DFT results

PET-MAD corrected by r2SCAN, by classical dynamics at 300 K gives zircon-type lanthanum orthovanadate (temperature: 1200) a linear thermal expansion coefficient at room temperature from molecular dynamics with a DFT-corrected potential of 4.7 ppm/°C.
PET-OMAD corrected by PBEsol, by classical dynamics at 300 K predicts that rhombohedral Cs1 O12 V3 Zr2 [#167] (temperature: 800) has a linear thermal expansion coefficient at room temperature from molecular dynamics with a DFT-corrected potential of -2.6 ppm/°C.
PET-OMat corrected by r2SCAN, by classical dynamics at 300 K predicts that tetragonal samarium orthovanadate [#141] (temperature: 1200) has a linear thermal expansion coefficient at room temperature from molecular dynamics with a DFT-corrected potential of 5.1 ppm/°C.
PET-MAD corrected by r2SCAN, by classical dynamics at 300 K predicts that NbSbO4F2 [I212121] (temperature: 1200) has a linear thermal expansion coefficient at room temperature from molecular dynamics with a DFT-corrected potential of 3.2 ppm/°C.
PET-MAD corrected by r2SCAN, by classical dynamics at 300 K predicts that HfSiO4 [I41/amd] (temperature: 1200) has a linear thermal expansion coefficient at room temperature from molecular dynamics with a DFT-corrected potential of 4.9 ppm/°C.
PET-MAD corrected by r2SCAN, by classical dynamics at 300 K predicts that cubic Na1 O3 W1 [#221] (temperature: 1200) has a linear thermal expansion coefficient at room temperature from molecular dynamics with a DFT-corrected potential of 12.2 ppm/°C.
PET-OMat corrected by r2SCAN, by classical dynamics at 300 K gives tetragonal Mo1 O8 Si1 Sm2 [#119] (temperature: 1200) a linear thermal expansion coefficient at room temperature from molecular dynamics with a DFT-corrected potential of 4.3 ppm/°C.
PET-MAD corrected by r2SCAN, by classical dynamics at 300 K predicts that hexagonal BaAl2O4 (barium aluminum oxide) [#182] (temperature: 1200) has a linear thermal expansion coefficient at room temperature from molecular dynamics with a DFT-corrected potential of 9.9 ppm/°C.
PET-MAD corrected by r2SCAN, by classical dynamics at 300 K gives monoclinic Ba1 Hf1 O5 Si1 [#15] (temperature: 1200) a linear thermal expansion coefficient at room temperature from molecular dynamics with a DFT-corrected potential of 10.1 ppm/°C.
PET-MAD corrected by r2SCAN+U, by classical dynamics at 300 K gives cubic ZnCo2O4 (zinc cobaltite) [#227] (temperature: 1200) a linear thermal expansion coefficient at room temperature from molecular dynamics with a DFT-corrected potential of 7.5 ppm/°C.
PET-OMat corrected by r2SCAN, by classical dynamics at 300 K predicts that rhabdophane-type samarium(III) phosphate (temperature: 1200) has a linear thermal expansion coefficient at room temperature from molecular dynamics with a DFT-corrected potential of 5.7 ppm/°C.
PET-MAD corrected by r2SCAN, by classical dynamics at 300 K gives MgBe3V8O24 [P1] (temperature: 800) a linear thermal expansion coefficient at room temperature from molecular dynamics with a DFT-corrected potential of -5.6 ppm/°C.